DFT results

zero-bias junction of w-AlN(0001) with C-terminated TiC(111) on both sides, 8 cation planes thick, rock-salt TiC strained to fit the film, abrupt single-domain model, at the interface that the polarization points away from
functional: r2SCAN+rVV10
remark: not checked against measurements
vertical distance between the outermost film cations and the electrode's surface plane: 2.02 Å
first-layer buckling of the electrode: 0.00 Å
net charge of the nearer electrode half by Bader partitioning, normalised to interface area: 3.95 e/nm²
mean N Bader charge (outermost N sites of the film): -2.04 e
largest outward offset of the film's N from its terminal cation layer: 0.60 Å

slab model of the monoclinic HfO2 (001) surface (P21/c, free-standing, 6 cation layers), biaxially strained by -3%, no adsorbates
functional: r2SCAN+rVV10
remark: not checked against measurements
⟨M–O⟩ bond length of 2-coordinated surface O atoms: 2.00 Å
⟨q_Bader⟩ of surface O_2c: -1.27 e
⟨M–O⟩ bond length of 3-coordinated surface O atoms: 2.04 Å
⟨q_Bader⟩ of surface O_3c: -1.27 e
⟨M–O⟩ bond length of 4-coordinated surface O atoms: 2.21 Å
⟨q_Bader⟩ of surface O_4c: -1.35 e

the aqueous conversion of [Hf(O2)(OH)4(H2O)]²⁻ (distorted pentagonal bipyramidal, singlet, ligand bound by 2 O) to [Hf(O2)(OH)4]²⁻ (trigonal prismatic, singlet, ligand bound by 2 O), balanced by liquid water; ligand, in any protonation state: peroxide
functional: r2SCAN-D4/SMD//B3LYP-D4 with no outer waters
remark: not checked against measurements
standard ΔG at 25 °C: -5.3 kJ/mol

the Si vacancy on Ca-terminated CrB-type CaSi(110), ideal cut, lowest-energy termination
functional: RPBE
remark: the same calculation in r2SCAN missed its lab check on pure metals' adatoms; its lowest form is Ca vacancy plus Ca on Si's site; may not be converged with the cell's size; uses lower magnetic states in which it wasn't relaxed; this ideal face wouldn't be stable in equilibrium
migration energy barrier in the [001] direction: 0.82 eV
E_f + E_m, diffusion ∥ [001], stoichiometric, 300 °C: 1.06 eV
saddle-point energy E_sp for jumps parallel to [001], measured from the unreconstructed defect: 0.58 eV